Simulation summary

* As in place of Si at the interface of NiSi(001) on Si(001), 1.12×10¹⁴ per cm²: DFT-r2SCAN (remark: an idealized interface; this method failed its lab check) shift of the electron barrier (doped less clean) -0.12 eV